Calculated properties

Mg4Te3Se (space group P-4m2) was studied in r2SCAN+rVV10, where its ρ_calc equals 3.70 g/cm³, its energy relative to the most stable decomposition products equals 19 meV/atom and its atomisation energy per atom equals 3.31 eV atom⁻¹.
Pnnm PtGe2(010) on a R-3m Sr3V2O8(01-12) substrate was studied in r2SCAN+rVV10 with HSE06 band edges (remark: this method failed a lab check: a barrier's change between two metals on one substrate), where its n-type SBH equals 0.718 eV and its p-type SBH equals 4.51 eV.
P4/nmm CaHBr(001) on I-42d CuGaSe2(101), coincidence cell 2 was studied in r2SCAN+rVV10, where its interfacial work of separation equals 0.163 J m⁻², its minimum distance across the interface d_min equals 3.42 Å and its interfacial dipole equals -0.0470 eV.
bilayer Cu3Te2O6Br2 was studied in r2SCAN+rVV10 (remark: this method failed a lab check: normal stiffness), where its normal stiffness equals 41.4 GPa/nm.
Fm-3m Cu(110) on an I-42d ZnSnSb2(110) substrate was studied in r2SCAN+rVV10 with HSE06 band edges (remark: this method failed a lab check: a barrier's change between two metals on one substrate), where its n-type SBH equals 0.221 eV and its p-type SBH equals 0.141 eV.
P6422 TaSi2(10-10) on P6/mmm NbAu2(11-20), fit 3 was studied in r2SCAN+rVV10, where its interfacial work of separation equals 3.44 J m⁻², its minimum distance across the interface d_min equals 2.51 Å and its Φ(TaSi2) − Φ(NbAu2) equals -1.32 eV.
Fm-3m Ag(111) on a R-3m B6P(0001) substrate was studied in r2SCAN+rVV10 with HSE06 band edges (remark: this method failed a lab check: a barrier's change between two metals on one substrate), where its n-type SBH equals 1.44 eV and its p-type SBH equals 1.76 eV.
Within r2SCAN, chalcopyrite CdSiAs2 (space group I-42d) is found to have a modulus of rigidity of 35 GPa and an E of 89 GPa.
a-ZrO2 with a Pt3Tc overlayer was studied in r2SCAN (remark: a learned potential made the glass), where its work function of the metal surface exposed by separating the interface equals 4.99 eV and its work of separation with slabs frozen at the interface geometry equals 2.10 J m⁻².
P42/mnm MnF2(110) grown on Fd-3m Si(110), coincidence cell 3 was studied in r2SCAN+rVV10 with HSE06 band edges, where its valence-band edge of MnF2 above that of Si equals -2.48 eV and its conduction-band edge of MnF2 above that of Si equals 1.22 eV.
Pm-3m LaCd(111) on R-3c Ga2O3(01-12) was studied in r2SCAN+rVV10, where its minimum distance across the interface d_min equals 2.31 Å and its interfacial dipole equals -1.11 eV.
F-43m CdSe(110) grown on Fm-3m PbTe(100) was studied in r2SCAN+rVV10 with HSE06 band edges, where its valence-band edge of CdSe above that of PbTe equals -0.903 eV and its conduction-band edge of CdSe above that of PbTe equals 0.102 eV.